Calculated properties

formula, space group, system, method, vacuum work function [eV]
NiBe, Pm-3m, "(110) surface, 11.0 Å film", PBEsol, 5.3
ordered TiSi0.5Ge0.5, -, "(010) film, about 7 Å thick (on the ordered crystal's own axes), with Pb for the outermost Ge", rev-vdW-DF2, 4.4
Ga5P2As2Sb, I-4m2, "(100) surface, 6.0 Å film", PBE, 4.7
Al2NiRh, P4/mmm, "(110) surface, 4.2 Å film", revPBE, 4.5